Calculated properties

Ni(SCN)2 (C2/m), at 300 K by r²SCAN+rVV10 => κL 8.0 W/mK, phonon thermal conductivity of the isotopically pure crystal 8.1 W/mK, lattice thermal conductivity κL for 100 nm grains 5.5 W/mK, lattice contribution to the thermal diffusivity 4.1 mm²/s, anharmonic linewidth/frequency (heat-capacity-weighted, %) 1.0
monoclinic CaVP4O12 (No. 15), temp. 300 K by r²SCAN+U => lattice thermal conductivity (κl) along [100] 1.6 W/mK, LTC along the b-axis 2.3 W/mK, c-axis phonon thermal conductivity kph 1.8 W/mK
orthorhombic MgMoTeO6 (No. 18), temp. 300 K by r²SCAN+rVV10 => κL 3.1 W/mK, phonon thermal conductivity of the isotopically pure crystal 3.1 W/mK, lattice thermal conductivity κL for 100 nm grains 2.5 W/mK, lattice contribution to the thermal diffusivity 1.3 mm²/s, CV/V 2.40 MJ/(m³ K), anharmonic linewidth/frequency (heat-capacity-weighted, %) 2.6
CuRhF6 (R-3), at 300 K by DFT (r2SCAN) => κL 11 W/mK, phonon thermal conductivity of the isotopically pure crystal 11 W/mK, lattice thermal conductivity κL for 100 nm grains 7.7 W/mK, lattice contribution to the thermal diffusivity 3.6 mm²/s, CV/V 2.97 MJ/(m³ K), anharmonic linewidth/frequency (heat-capacity-weighted, %) 2.4
ThB2O5 (C2/c), at 300 K by DFT (r2SCAN) => κL 2.8 W/mK, phonon thermal conductivity of the isotopically pure crystal 2.8 W/mK, lattice thermal conductivity κL for 100 nm grains 2.3 W/mK, lattice contribution to the thermal diffusivity 1.3 mm²/s, anharmonic linewidth/frequency (heat-capacity-weighted, %) 3.3
monoclinic AgCO3 (No. 15), temp. 300 K by DFT (r2SCAN) => LTC along the b-axis 5.1 W/mK, c-axis phonon thermal conductivity kph 1.6 W/mK
hexagonal Bi2Ge3O9 (No. 176), temp. 300 K by DFT (r2SCAN) => lattice thermal conductivity (κl) along [100] 1.2 W/mK, LTC along the b-axis 1.2 W/mK, c-axis phonon thermal conductivity kph 1.1 W/mK
triclinic Na2Se2O7 (No. 2), temp. 300 K by DFT (r2SCAN) => lattice thermal conductivity (κl) along [100] 0.89 W/mK, c-axis phonon thermal conductivity kph 1.1 W/mK